At the r2SCAN on r2SCAN+rVV10 geometries level, a Zr atom (in H2O2Zr; bonded to 2 O, and to 2 O of the surface) of the adsorbed product of the step O-H* + O-Zr(OH)3* → (O)2Zr(OH)2* + H2O (earlier: ZrCl4 binds at O-H and loses Cl as HCl, then H2O replaces the grafted group's Cl with OH, releasing HCl (three times)) on (-111)-oriented monoclinic HfO₂ after surface hydroxylation (2.3 × 10¹⁴ terminal and 2.3 × 10¹⁴ bridging OH groups/cm²) (adsorption density 0.76 nm⁻²) (remark: the product may have lower forms) shows a Bader charge of Zr (ground state) of 2.57 e, a Bader charge of Zr (with the core hole, counting its charge) of 2.64 e and an adsorbate's gain of Bader electrons with the core hole (which overstates the charge transfer) of 0.62. According to PW6B95-D3(BJ)//ωB97X-D3(BJ), an intermediate of the gas-phase reaction Ru(cyclo[CHCHCHCHN])(EtCp) + Si(OH)3(Si(OH)3) → Ru(cyclo[CHCHCHCHN])(Si(OH)3) + Si(OH)3(cyclo[C(CH2CH3)CHCHCHCH]) (singlet, whose only reacting bonds are the old Ru-C and the new Ru-Si; second reactant: a molecular model of an oxygen vacancy, which is an Si-Si bond; surface modeled: silica) (remark: not checked against measurements) has an enthalpy at 298 K relative to the separated reactants of -6.5 kJ/mol. At the transition-state theory on HSE06-D3(BJ)//r2SCAN+rVV10 level, the etch step (*Ge)2(*GeH)GeH + HF(g) + H2O(g) → (*Ge)2GeHF + *GeH2 + H2O(g) (HF breaking the Ge-Ge dimer bond, with H2O as the proton's relay) on H-Ge(100) surface (2×1, 1 H on each dimer atom) (1.28 nm² slab model) (remark: r2SCAN+rVV10 missed its lab check on barriers) shows a log10 of the rate constant of crossing the barrier in s⁻¹ (from the adsorbed state, 25 °C) of -13.0, a log10 of the rate constant of crossing the barrier in s⁻¹ (from the adsorbed state, 250 °C) of -2.0 and a log10 of the rate constant of crossing the barrier in s⁻¹ (from the adsorbed state, 600 °C) of 3.8. According to HSE06 on r2SCAN+rVV10 geometries, Ca/Hf co-substituted wurtzite Al₀.₆₇Sc₀.₃₃N with cation-site fractions of 8.33% Ca and 8.33% Hf (no applied stress, one quasirandom Al₂₄Sc₁₆Hf₄Ca₄N₄₈ supercell, single-domain homogeneous reversal by way of the h-BN-type structure) (remark: not checked against measurements) has a switching barrier of 52.5 meV per formula unit. At the LAK ΔSCF on r2SCAN geometries level, a Zr atom (bonded to 6 O at 2.07 to 2.53 Å and 1 H at 2.31 Å; bonded to the added H; 2.5 Å into the orthorhombic Hf0.5Zr0.5O2 from the electrode's outer plane that the polarization points away from) at interstitial H (1.5 Å into the orthorhombic Hf0.5Zr0.5O2 from the electrode's outer plane that the polarization points away from) in a stack of slab of orthorhombic Hf₀.₅Zr₀.₅O₂ between the (001) faces of two tungsten electrodes (remark: atoms' shifts narrowly missed their lab check; one small model of the interface; without the defect, a final state screened by an electron from the metal, up to 1 eV under the poorly screened one; a final state screened by an electron from the metal, up to 1 eV under the poorly screened one) shows a core-level Zr 3d binding-energy shift (relative to the same atom without the defect) of 0.25 eV. At the r2SCAN on r2SCAN+rVV10 geometries level, intact adsorbed BCl3 on bare Cu(100) (coverage 0.99 per nm²) shows a work function with the adsorbate of 4.70 eV. At the PBEsol on HSE06 geometries level, Pt on Si's site next to Sn on Si's site in diamond cubic Si in Fd-3m (charge +1, spin 1/2, about Cs symmetry, nucleus: Pt with 3 Si at 2.34 to 2.35 Å and 1 Sn at 2.59 Å, part of the defect, 2.35 Å from the atom with the most spin) shows a net spin on the atom (in its Voronoi cell) of 0.151 electrons. At the ωB97M(2) with measured sublimation enthalpies level, the reaction Pt(CH3)2(cod)(g) + 10 H2O(g) → Pt(s) + 10 CO(g) + 19 H2(g) (cod: 1,5-cyclooctadiene) (remark: the same calculation in ωB97M-V missed its lab check) shows a reaction enthalpy at 298 K of 12.51 eV.